Computed values

r²SCAN with a full core hole gives an O atom (neighbours Zn at 1.98 Å (which has 4 O), In at 2.11 Å (6 O), In at 2.13 Å (6 O), Zn at 2.19 Å (5 O)) in InGaZnO$_{4}$ in a low-density amorphous state at 5.53 g/cm³ (quenched sample no. 1, free of defects, convolved with a 1 eV broadening function, energies calibrated on the observed peak of ZnO) (remark: such values missed their lab check; a learned potential made the glass) an oxygen K-edge photoabsorption onset (defined by σ reaching 0.25 Mb) of 531.49 eV, a spectral centroid E$_{c}$ of the oxygen K-edge absorption in the range 528 to 548 eV of 538.35 eV, a X-ray absorption peak energy E$_{p}$ (O K edge, 1st of 3 peaks) of 533.3 eV, an O K-edge absorption peak energy (2nd of 3 peaks) of 535.2 eV and an O K-edge XANES peak position (peak 3 of 3) of 537.9 eV.